Compound & Symmetry & Theory & Remark & E$_f$ [eV atom⁻¹] & expt. \\
\hline
ordered GeS$_{0.2}$Se$_{0.4}$Te$_{0.4}$ & Cm, no. 8 & r²SCAN+SOC & doubtful: it includes the strain energy of another functional's geometry & -0.1 & - \\
Ga$_2$AlP$_2$Sb & Cm, no. 8 & PET-OMAD-S (machine-learned potential) & - & -0.3 & - \\
Au$_3$Pd$_2$ & Immm, no. 71 & DFT-HSE06 & - & -0.1 & - \\
Ag$_2$ZnGa$_2$ & P$\bar{3}$m1, no. 164 & r²SCAN+D3(BJ)-ATM+SOC & - & 0.1 & - \\
Ca2SbN3 & C2/c & DFT-PBEsol & - & -0.6 & - \\
BaSrZn2Ge2 & P-3m1 & DFT-PBEsol & - & -0.5 & - \\
FeRu2Co3Ga6 & C2/m & DFT-r2SCAN & - & -0.2 & - \\
YAgS$_2$ & P$\bar{3}$m1, no. 164 & DFT-PBEsol & - & -1.3 & - \\
KBaRu2O6 & Pmmm & DFT-r2SCAN & doubtful & -1.7 & - \\
TiSnS$_2$Te$_2$ & C2, no. 5 & DFT-PBEsol & - & -0.4 & - \\
NbSi2C3 & Imm2 & DFT-HSE06 & - & 0.1 & - \\
ordered Ti$_3$Mo$_{1.5}$W$_{0.5}$Al & I4mm, no. 107 & r²SCAN+SOC & - & -0.2 & - \\
Ge$_3$N$_4$ & I$\bar{4}$3d, no. 220 & r²SCAN+D3(BJ) & - & -0.2 & Ge3N4 (phase not stated): formation enthalpy = -61.9 kJ/mol, or -0.0917 eV/atom (298 K) \\
ordered CuIn$_{0.5}$Ga$_{0.5}$S$_2$ & I$\bar{4}$, no. 82 & MS0 & - & -0.5 & - \\
Na$_2$TiCrS$_4$ & P2/m, no. 10 & MACE-MPA-0 (machine-learned potential) & - & -1.1 & - \\
Hg$_3$Sn$_2$Se$_2$Te$_3$ & R3m, no. 160 & optB88-vdW & doubtful: it includes the strain energy of another functional's geometry & -0.1 & - \\
Ga$_3$Al$_4$As$_7$ & R3m, no. 160 & DFT (LDA) & doubtful: it includes the strain energy of another functional's geometry & -0.4 & - \\
LaYFe2Ge2Si4 & Amm2 & SevenNet-l3i5 (machine-learned potential) & - & -0.6 & - \\
ordered In$_{0.25}$Ga$_{0.5}$Al$_{0.25}$As & I$\bar{4}$, no. 82 & DFT-r2SCAN & - & -0.5 & - \\
Co$_5$Al$_4$Ge & P4/mmm, no. 123 & DFT (LDA) & doubtful: it includes the strain energy of another functional's geometry & -0.5 & - \\
Na$_2$PdF$_6$ & P$\bar{3}$m1, no. 164 & vdW-DF2 & - & -2.2 & - \\
Lu$_2$Sc$_3$AgSe$_8$ & R3m, no. 160 & MACE-MPA-0 (machine-learned potential) & - & -1.5 & - \\
Zn$_4$BiTeSBr & I$\bar{4}$m2, no. 119 & DFT-r2SCAN & - & -0.3 & - \\
RbPtO$_6$Cl & P312, no. 149 & DFT-r2SCAN & - & -0.2 & - \\